the reaction BH3* → BH2* + H* on Mo(110) precovered with 10.7 O per nm², 1.12 nm² cell
functional: harmonic transition-state theory on optB88-vdW//rev-vdW-DF2
remark: the same calculation in rev-vdW-DF2 missed its lab check on clean surfaces' barriers; the layer rearranges into a higher form than its reference, and a lower one may exist; the layer has a lower arrangement that the search missed
log₁₀ of the forward rate constant kf (s⁻¹) at 200 °C: 11.7
log₁₀ of the forward rate constant kf (s⁻¹) at 300 °C: 12.0
log₁₀ of the forward rate constant kf (s⁻¹) at 400 °C: 12.2